| compound | space group | theory | remark | result |
|---|---|---|---|---|
| CPbTi2 MAX phase | - | r2SCAN + spin-orbit coupling + Boltzmann transport | the same calculation in r2SCAN missed its lab check | phonon-limited resistivity at 295 K (along a) 15.9 μΩ cm; phonon-limited resistivity at 295 K (along c) 102 μΩ cm; phonon-limited resistivity at 295 K (averaged over directions) 22.1 μΩ cm |
| gold | - | r2SCAN + Boltzmann transport with electron-phonon scattering | - | phonon-limited resistivity at 295 K 2.82 μΩ cm; electron mean free path at 295 K, as ρλ over the phonon-limited resistivity 30.3 nm |
| Rh-Sn compound RhSn2 | #140 | r2SCAN + Boltzmann transport with electron-phonon scattering | this method missed its lab check | phonon-limited resistivity at 295 K (along a) 15.4 μΩ cm; phonon-limited resistivity at 295 K (along c) 30.2 μΩ cm; phonon-limited resistivity at 295 K (from the conductivity's mean over directions) 18.4 μΩ cm; electron mean free path at 295 K, as ρλ over the phonon-limited resistivity 7.99 nm |
| L21 AlNi2Sc | - | RPBE + Boltzmann transport | the same calculation in r2SCAN missed its lab check | phonon-limited resistivity at 295 K 14.1 μΩ cm; phonon-limited resistivity at 373 K 18.0 μΩ cm; phonon-limited resistivity at 673 K 33.1 μΩ cm |